Calculated properties

| crystal | space group | functional | result |
|---|---|---|---|
| CsNa$_{2}$CrO$_{4}$ | I-42m | r2SCAN+U shifted to the HSE06 gap | calculated blueshift of the absorption onset from the bandgap 1.70 eV; absorption threshold for vertical transitions at α = 10 μm⁻¹ 4.27 eV; direct absorption coefficient at 589 nm 0.00 per μm; ideal PCE at 0.5 μm absorber thickness (direct transitions only) 0.7 % |
| HgIn$_{5}$Br$_{6}$ | C2/m | r2SCAN+rVV10 | convex hull distance ΔE$_{hull}$ 93 meV per atom; cohesive energy 2.54 eV/atom; theoretical density 5.44 g cm⁻³; SOC-corrected formation energy -0.620 eV/atom |
| CaY$_{3}$Fe | Pm-3m | r2SCAN | imaginary dielectric function ε$_{2}$ (interband only) at 0.5 eV 45; imaginary dielectric function ε$_{2}$ (interband only) at 0.75 eV 32; imaginary dielectric function ε$_{2}$ (interband only) at 1 eV 24; imaginary dielectric function ε$_{2}$ (interband only) at 1.25 eV 20; imaginary dielectric function ε$_{2}$ (interband only) at 1.5 eV 26; imaginary dielectric function ε$_{2}$ (interband only) at 2 eV 17 |
| Rb$_{2}$CaCu$_{2}$Cl$_{6}$ | C2/m | r2SCAN+rVV10 | electric field gradient (EFG) V$_{zz}$ at rubidium nuclei -1.00 ×10²¹ V/m²; EFG asymmetry parameter η at the Rb site 0.73; size of the Rb NMR quadrupolar coupling C$_{Q}$ 3.24 MHz; highest-frequency Rb NQR line 1.76 MHz; electric field gradient (EFG) V$_{zz}$ at calcium nuclei -0.91 ×10²¹ V/m²; EFG asymmetry parameter η at the Ca site 0.60 |
| Ba6IrO | P-31m | r2SCAN+rVV10 | DOS at the Fermi level (SOC included) 0.76 per eV per atom |
| Pd$_{4}$SnSb$_{3}$ | Imm2 | r2SCAN | average Bader charge of Pd -0.46 e; average Bader charge of Sn 0.67 e; average Bader charge of Sb 0.39 e |
| NbVMoRu | P4mm | r2SCAN | Nb 4d orbital occupancy per atom 4.1; E$_{F}$-referenced center of mass of the occupied Nb 4d partial DOS -2.96 eV; V 3d orbital occupancy per atom 3.8; E$_{F}$-referenced center of mass of the occupied V 3d partial DOS -2.27 eV; Mo 4d orbital occupancy per atom 5.3; E$_{F}$-referenced center of mass of the occupied Mo 4d partial DOS -2.49 eV |
| Sr$_{4}$Mg$_{3}$Pd$_{2}$ | C2/m | r2SCAN | Re(ε) at 633 nm -8.4; imaginary part of the dielectric function at 633 nm 8.0 |
| MgPd$_{2}$CuGa$_{2}$ | P-3m1 | r2SCAN | spectral width of the indefinite-permittivity range 0.00 eV; average interband contribution to Im(ε) in the 800–2500 nm range 14 |
| Zr$_{2}$NiPt$_{9}$ | P4/mmm | r2SCAN | absolute value of the spin moment μ$_{S}$ at the Ni site (SOC included) 1.29 Bohr magnetons |
| BaAmF5 | C2/c | r2SCAN | maximum local spin magnetic moment μ$_{spin}$ within a sphere 5.46 Bohr magnetons |
| Ag$_{2}$Cr$_{2}$PS$_{6}$ | C2/m | r2SCAN | separation of the two highest valence bands in the VBM spin channel 0.56 eV |
| Zr3TiSb2As2 | P3m1 | r2SCAN | modulus of rigidity (G) 63.5 GPa; Young's modulus E 160 GPa; transverse contraction ratio 0.26; theoretical density 6.88 g cm⁻³; modulus of hydrostatic compression 112 GPa; universal anisotropy index A^U 0.99 |
| CsMnBi | P4/nmm | r2SCAN+rVV10 | NN Mn–Bi separation 2.89 angstrom; NN Cs–Bi separation 3.79 angstrom |
| TlSbO$_{3}$ | P6$_{3}$22 | HSE06 | calculated electronic band gap 3.2 eV |
| Ca$_{2}$AgO$_{2}$(AsO$_{4}$) | Cmc2$_{1}$ | r2SCAN | Ag 4d orbital occupancy per atom 9.0; mean energy of the filled silver 4d states measured from the valence band edge -4.06 eV; As 4s orbital occupancy per atom 0.5; mean energy of the filled arsenic 4s states measured from the valence band edge -7.72 eV; As 4p orbital occupancy per atom 1.2; mean energy of the filled arsenic 4p states measured from the valence band edge -4.25 eV |